DFT results

r²SCAN predicts that Ruddlesden-Popper Al₂La₂O₇Sr [No. 139] has a formation energy of -3.51 eV per atom. r²SCAN gives tetragonal Sr-Sc-Ru compound SrSc₅Ru₄ [No. 129] a volume of 22.5 Å³ per atom.